DFT results

With Boltzmann equation in r2SCAN, we obtain for Zr$_8$O$_3$N in C2/m a wave-like tunneling fraction of the lattice thermal conductivity at 300 K from the Boltzmann transport equation with r2SCAN of 1.65 % and an average phonon broadening relative to mode frequency at 300 K from the BTE with the r2SCAN functional of 0.93 %.

With r2SCANh, we obtain for Mn3O4 in I41/amd a net magnetization of 0.00 μB/atom. Measurements on it find a saturation moment per atom of 0.264 μB (body-centred tetragonal).

Calculations on MnCo5Ga4 in P4/mmm with r²SCAN yield a net magnetization of 0.48 μB/atom.

Calculations on CuMg$_2$AlS$_4$ in I$\bar{4}$2m (temperature: 300, mass of: Cu, mass: 24.3) with Boltzmann equation in r2SCAN, with Cu's mass set to 24.3 yield an off-diagonal share of the phonon thermal conductivity at 300 K from r2SCAN Boltzmann transport with one atomic species assigned a different mass of 2.22 %, a four-phonon scattering fraction for heat-carrying modes at 300 K from the Boltzmann transport equation with r2SCAN and an altered atomic mass for one element of 11.7 %, a mean free path above which phonons carry half of the heat at 300 K (Boltzmann transport equation, r²SCAN, altered mass for one element) of 83.3 nm, a κ$_{ph}$,a (300 K, r2SCAN BTE, modified mass for one atomic species) of 10.57 W/(m K), a b-axis lattice thermal conductivity at 300 K (BTE, r2SCAN) with the atomic mass of one element changed of 10.57 W/(m K) and a c-axis lattice thermal conductivity at 300 K from the Boltzmann transport equation in r2SCAN with the atomic mass of one element altered of 10.58 W/(m K).

Calculations on MgZn$_2$Te$_3$ in Cc with r²SCAN yield a r2SCAN-BTE κ$_l$ ∥ a at 300 K of 12.43 W/(m K), a κ$_{lat}$,b (300 K, BTE, r2SCAN) of 11.57 W/(m K), a c-axis κ$_{lat}$ at 300 K from first-principles Boltzmann transport (r²SCAN) of 12.14 W/(m K), a r2SCAN BTE mean free path Λ$_{50}$ at 50% thermal conductivity accumulation at 300 K of 406.5 nm, a directionally averaged lattice thermal conductivity κ$_l$ at 300 K for a monoisotopic composition (Peierls–Boltzmann equation, r2SCAN) of 12.25 W/(m K) and a four-phonon (4ph) share of scattering among the phonons responsible for heat transport at 300 K from the Peierls–Boltzmann equation in r2SCAN of 18.8 %.

With r2SCAN+rVV10, we obtain for kermesite (antimony oxysulfide) a shear modulus μ of 20 GPa and a Young's modulus E of 47 GPa.

Calculations on BeCdGe$_2$P$_4$ in I$\bar{4}$ with an optimally tuned hybrid with spin-orbit coupling yield a theoretical band gap E$_g$ of 1.67 eV.

With derived from AMSET without the carriers' screening of phonons (r2SCAN's bands fitted to HSE06's, with spin-orbit coupling), and from the phonons' Boltzmann equation (r2SCAN), we obtain for pyrite-type MgSe2 in Pa-3 a maximum n-type thermoelectric figure of merit at 900 K (κ$_L$ scaled from 300 K) of 0.592.